Computed values

When Fe5Pt4Ni (space group P4/mmm) is calculated with LDA, the DOS within ~0.2 eV of EF is 0.794 states/eV per atom, the spin polarization around the Fermi energy is -42.13 % and the highest spin moment of any atom is 2.773 μ_B.

We ran HSE06 on rock-salt neptunium arsenide and found that its net magnetization is 1.91 μ_B/atom.

We ran WC on MoTlF6 (space group Fm-3m, No. 225) and found that its volume per atom is 25.7 A^3/atom.

When Sr2In2Se5 (space group Ima2, No. 46) is calculated with r2SCAN, the formation energy from the elements is -1.38 eV per atom.